We ran r²SCAN-D4/SMD//B3LYP-D4 on the process H₂O₂ + Zn(OH)(TeH)(H₂O)₂ → H₂O + Zn(OH)(OTeH)(H₂O)₂ in the aqueous phase (undissociated molecules at 1 mol/L in pure water, no explicit solvent) (remark: checked against only a few measurements) and found that its Gibbs energy of reaction at 25 °C is -186.2 kJ/mol.
We ran r2SCAN meta-GGA on a Ga atom (bonded to 4 O; to 5 O without the defect; 2.64 Å from the defect) at an O vacancy with two H 4.0 and 5.8 Å away (charge +2; as one H on metal and a hydroxyl; the missing O was bonded to 3 Ga; the metals nearest to the vacant site are Ga at 2.1 Å, Ga at 2.2 Å, Ga at 2.6 Å, Ga at 2.8 Å and Ga at 3.0 Å) in amorphous indium-gallium oxide (1:5 In:Ga) (remark: such values missed their lab check; a learned potential made the glass; includes a lasting rearrangement of the glass) and found that its quadrupole coupling C_Q of ⁷¹Ga is 23.4 MHz and its field-gradient asymmetry η is 0.56.
We ran r²SCAN+rVV10 with HSE06 band edges + a hydrogenic model with r²SCAN's band mass on Y on Cd's site in zinc-blende CdTe [F-43m] (in the growth that favours it most, with chemical potentials relative to the elements of -2.67 eV for Y and 0 eV for Cd) (remark: not checked against measurements) and found that its formation energy with Fermi level at valence band top (charge 0) is 1.55 eV.
When TaBr₂Cl₃ + HCl → TaBrCl₄ + HBr (gas-phase protonolysis) is calculated with r²SCAN-D4//ωB97X-D3(BJ) (remark: the same calculation in ωB97M-V missed its lab check on transition metals' reaction enthalpies), the reaction enthalpy at 298 K is -3.4 kJ/mol.
When a free-standing (101) film of 6 cation layers cut from tetragonal (P42/nmc) ZrO2 (indexed on a 3.6 × 3.6 × 5.2 Å cell, bare, doped with 1 N for O and 1 F for O per 45 Å² cell, dopants in the middle layers) is calculated with r²SCAN+rVV10 (remark: not checked against measurements), the mean change on doping in the bond vectors of cation layer 1 (counted from the surface, mean of both faces) is 0.09 Å, the mean change on doping in the bond vectors of cation layer 2 (counted from the surface, mean of both faces) is 0.06 Å and the mean change on doping in the bond vectors of cation layer 3 (counted from the surface, mean of both faces) is 0.10 Å.
When the surface reaction HCOOH(ads) → COOH(ads) + H(ads) on Ru(101̄5) precovered with 1.8 ethylcyclopentadienyl groups per nm² (1.69 nm² cell) is calculated with rev-vdW-DF2 (remark: this method missed its lab check on clean surfaces' barriers; an adsorbed state may be short-lived; the saddle is mainly another motion than the bond's breaking), the activation barrier from the adsorbed reactant is 0.15 eV.
We ran r2SCAN meta-GGA on an O atom (bonded to 1 In and 3 Zn; 2.97 Å from the defect) at an O vacancy holding one H (charge +1; as H on metal; the missing O was bonded to 2 In and 2 Zn; nearest metals Zn at 1.8 Å, In at 2.2 Å, In at 2.2 Å, Zn at 2.9 Å and Zn at 3.5 Å) in amorphous phase of In-Ga-Zn-O with 5:1:3 cation stoichiometry (remark: such values missed their lab check; a learned potential made the glass) and found that its quadrupole coupling C_Q of ¹⁷O is 3.47 MHz and its field-gradient asymmetry η is 0.46.
When randomly located oxygen interstitial defects (O_i) in CoSi (cobalt silicide) [P2₁3] (6.2 per 100 lattice sites, begun with parallel moments, atoms at rest, averaged over directions) is calculated with PBEsol + Kubo-Greenwood (remark: not checked against measurements; unreliable and perhaps mostly an artifact, as the method gives even the perfect crystal a sizable resistivity; the host has few or slow carriers, so it may be off severalfold), the residual resistivity of one spin channel alone (spin parallel to the starting moments) is 860 μΩ cm and the residual resistivity of one spin channel alone (spin antiparallel to the starting moments) is 890 μΩ cm.
When Sn substituting for P in 3C-GaP (in its lowest form at each charge) is calculated with DD-r²SCAN (remark: not checked against measurements), the transition level above valence band (0/-1) is 0.58 eV, the pressure coefficient of the transition level's height above the valence band (0/-1) is -1 meV/GPa and the pressure coefficient of the transition level's depth below the conduction band (0/-1) is -17 meV/GPa.
We ran HSE06 hybrid DFT on an added O atom (bonded to 1 Zn at 1.96 Å, 1 Hf at 2.08 Å and 1 In at 2.12 Å; 0.7 Å into the amorphous HfO2 from the interface) at interstitial O (charge -2; 0.7 Å into the amorphous HfO2 from the interface) in a stack of amorphous HfO₂ on an amorphous In₃GaZn₂O₈ substrate (remark: one small model of the interface; includes a wider rearrangement of the stack) and found that its intrinsic-atomic-orbital (IAO) charge of O (ground state) is -0.98 e.
When the La-W pair (La_Hf–W_Hf) in baddeleyite-type HfO₂ (charge -1, spin 1, about C1 symmetry, nucleus: Hf with 7 O at 1.98 to 2.35 Å, 3.46 Å from the atom with the most spin) is calculated with PBEsol on HSE06 geometries (remark: hardly checked against measurements for such a metal; the isotropic part lacks core polarization), the isotropic ¹⁷⁷Hf hyperfine coupling a is 5.31 MHz and the axial ¹⁷⁷Hf hyperfine coupling b (A∥ = a + 2b) is 0.54 MHz.
When single HCl molecule + free-standing graphene with a 6-atom, single-hexagon pore (in its physisorption well) is calculated with rev-vdW-DF2 on r²SCAN+rVV10 geometries (remark: the molecule can also react with the sheet), the size of the largest atomic moment that opposes the main one (in its PAW sphere) is 0.51 μB and the size of the largest atomic moment (in its PAW sphere) is 0.52 μB.
We ran r2SCAN meta-GGA on nickel at the coincidence-lattice interface between Mo(110) and the Si-terminated (111) face of cubic 3C-SiC (substituting on the most compressed Mo site, one solute atom per 0.84 nm², matched at 6:5 surface cells, rotated by 19.5°, SiC strained by 2.3% and 0.2%) (remark: not checked against measurements; an idealized interface, with no sites tried inside the SiC) and found that its segregation energy from a substitutional site in bulk Mo (negative if bound) is -0.33 eV.
When the etch step (*N)2(*NH)SiCl + HF(g) → (*N)(*NH)SiClF + *NH (HF breaking the Si-N back bond (to *N)) on (0001)-oriented β-Si₃N₄ covered by NH₂ and NH species at respective areal densities of 6.0 and 6.0 per nm² (1.50 nm² cell) is calculated with RPBE//r²SCAN+rVV10 (remark: r2SCAN+rVV10 missed its lab check on barriers; a higher saddle may lie on the way; the saddle covers only a later part of the step; the saddle covers only part of the step), the reverse barrier is 0.39 eV.
We ran r²SCAN+rVV10 on the band of the O-H stretch of hydrogen-bonded OH bonded to Si (the higher in wavenumber of 2 such; one mode per cell) at the reacting site after the step O-H* + HfCl4 → O-HfCl3* + HCl on α-quartz SiO₂(101̄0) with 7.6 vicinal SiOH/nm² (1.3 nm² cell) (remark: not checked against measurements; the product may have lower forms) and found that its infrared intensity (per cell, field normal to the surface) is 0.6 km/mol.
When the band of the Si-Cl stretch of Cl bonded to Si (mixed with the symmetric Mo-Si stretch of Si bonded to Cl and three Mo; one mode per cell) at the reacting site after the step SiH2Cl2 → SiH2Cl* + Cl* on pristine Mo(110) (1.1 nm² cell) is calculated with rev-vdW-DF2 (remark: not checked against measurements; the product may have lower forms), the infrared intensity (per cell, field normal to the surface) is 75 km/mol.